| compound | space group | theory | result |
|---|---|---|---|
| cesium potassium tungsten selenide CsKWSe4 | P21/m, no. 11 | r2SCAN+rVV10 | Cs 5p orbital occupancy per atom 6.0; cesium 5p band centre (filled states only, valence band top at zero) -7.83 eV; K 3p orbital occupancy per atom 6.0; potassium 3p band centre (filled states only, valence band top at zero) -13.28 eV; W 5d orbital occupancy per atom 4.7; Se 4p orbital occupancy per atom 4.6 |
| PdCu3Ga8 intermetallic | Pm-3m, no. 221 | r2SCAN | Ga 4p orbital occupancy per atom 2.1; centre of gravity of the occupied Ga 4p states with respect to the Fermi energy -3.75 eV |
| Ho6Ni2Ga intermetallic | Immm, no. 71 | r2SCAN | Ho 5d orbital occupancy per atom 2.1; centre of gravity of the occupied Ho 5d states with respect to the Fermi energy -1.65 eV; Ni 3d orbital occupancy per atom 8.8; centre of gravity of the occupied Ni 3d states with respect to the Fermi energy -2.16 eV; Ga 4s orbital occupancy per atom 1.2; centre of gravity of the occupied Ga 4s states with respect to the Fermi energy -6.31 eV |
| RbCeHgTe3 | Cmcm | r2SCAN+rVV10 | Rb 4p orbital occupancy per atom 6.0; rubidium 4p band centre (filled states only, valence band top at zero) -11.64 eV; Ce 5d orbital occupancy per atom 1.9; Ce 4f orbital occupancy per atom 1.3; cerium 4f band centre (filled states only, valence band top at zero) -0.15 eV; Hg 5d orbital occupancy per atom 9.9 |
| NiRh2Sn4 intermetallic | R-3m, no. 166 | r2SCAN | Sn 5p orbital occupancy per atom 2.5; centre of gravity of the occupied Sn 5p states with respect to the Fermi energy -3.40 eV |
| Sr2MgAu4Sn3 intermetallic | P-4m2, no. 115 | r2SCAN | Au 5d orbital occupancy per atom 9.7; centre of gravity of the occupied Au 5d states with respect to the Fermi energy -4.99 eV; Sn 5s orbital occupancy per atom 1.7; centre of gravity of the occupied Sn 5s states with respect to the Fermi energy -7.57 eV; Sn 5p orbital occupancy per atom 3.4; centre of gravity of the occupied Sn 5p states with respect to the Fermi energy -2.90 eV |
| Sr2F5 | Ibam | r2SCAN | F 2p orbital occupancy per atom 5.6; centre of gravity of the occupied F 2p states with respect to the Fermi energy -1.62 eV |
| cesium radium vanadium selenide CsRaVSe4 | P21/m, no. 11 | r2SCAN+rVV10 | Cs 5p orbital occupancy per atom 6.0; cesium 5p band centre (filled states only, valence band top at zero) -7.82 eV; V 3d orbital occupancy per atom 3.8; vanadium 3d band centre (filled states only, valence band top at zero) -2.20 eV; Se 4p orbital occupancy per atom 4.8; selenium 4p band centre (filled states only, valence band top at zero) -1.83 eV |